We ran r²SCAN on an O atom (bonded to 2 In and 2 Zn; 3.19 Å from the defect) at an O vacancy holding one H (charge -1; as H on metal; the missing O was bonded to 2 In and 2 Zn; nearest metals Zn at 2.1 Å, In at 2.2 Å, In at 2.3 Å, Zn at 2.3 Å and Ga at 3.4 Å) in low-density amorphous structure of InGaZnO4 at 5.24 grams per cubic centimetre (remark: such values missed their lab check; a learned potential made the glass; it may ionize in a larger cell; metals trap two of the electrons, and in HSE06 such forms are almost never as stable as charge +1; the sign means little, as η is near 1) and found that its quadrupole coupling C_Q of ¹⁷O is -1.87 MHz and its field-gradient asymmetry η is 0.95.